First-principles data

Q: What does r²SCAN shifted to the HSE06 gap give for trigonal CsTlMo₂O₈ [P3̄m1]?
A: The refractive index at 589 nm (E ⊥ c) is 1.85 and the nc(589 nm) is 1.87.

Task: estimate the r²SCAN shifted to the HSE06 gap result for double perovskite LiLa₂NbO₆.
Answer: refractive index at 589 nm at 17° to the c axis 2.13, nb(589 nm) 2.15 and refractive index at 589 nm in a direction 18° from the a axis 2.16

Task: estimate the r²SCAN+U shifted to the HSE06 gap result for monoclinic Mg₂TaMoO₆ [P2₁/m].
Answer: nb(589 nm) 2.19, refractive index at 589 nm in a direction 35° from the a axis 2.33 and refractive index at 589 nm at 34° to the c axis 2.38

Q: What does r²SCAN shifted to the HSE06 gap give for orthorhombic Cs₂RbPuO₅ [Immm]?
A: The index of refraction along a at a wavelength of 589 nm is 2.05, the nb(589 nm) is 1.99 and the nc(589 nm) is 2.03.

Task: estimate the r²SCAN+rVV10 shifted to the HSE06 gap result for PbFCl-type CaIF.
Answer: refractive index at 589 nm (E ⊥ c) 1.99 and nc(589 nm) 1.88

Task: estimate the r²SCAN shifted to the HSE06 gap result for Sr3Lu4O9 [R32].
Answer: refractive index at 589 nm (E ⊥ c) 1.92 and nc(589 nm) 1.94

Q: What does r²SCAN shifted to the HSE06 gap + spin-orbit coupling give for tetragonal RbInPo₂ [I4/mcm]?
A: The refractive index at 589 nm (E ⊥ c) is 2.96 and the nc(589 nm) is 3.76.

Q: What does r²SCAN+rVV10 shifted to the HSE06 gap give for tetragonal MgAl₂Te₄ [P4̄2m]?
A: The refractive index at 589 nm (E ⊥ c) is 2.78 and the nc(589 nm) is 2.76.

Task: estimate the r²SCAN shifted to the HSE06 gap result for tetragonal NaNd(SeO₄)₂ [I4̄m2].
Answer: refractive index at 589 nm (E ⊥ c) 1.71 and nc(589 nm) 1.80

Task: estimate the r²SCAN+rVV10 shifted to the HSE06 gap result for monoclinic Ta₃SBr₇ [Cm].
Answer: refractive index at 589 nm in a direction 19° from the a axis 2.08, nb(589 nm) 2.19 and refractive index at 589 nm at 25° to the c axis 2.36

Q: What does r²SCAN+rVV10 shifted to the HSE06 gap give for monoclinic Rb₃NaU₃Se₈ [C2/m]?
A: The refractive index n for 589 nm light polarised normal to (001) is 2.08, the index of refraction along a at a wavelength of 589 nm is 2.91 and the nb(589 nm) is 2.92.

Task: estimate the r²SCAN shifted to the HSE06 gap result for monoclinic RbPbPO₄ [P2₁/m].
Answer: refractive index n for 589 nm light polarised almost normal to the a–b plane 1.74, nb(589 nm) 1.77 and refractive index at 589 nm in a direction 9° from the a axis 1.79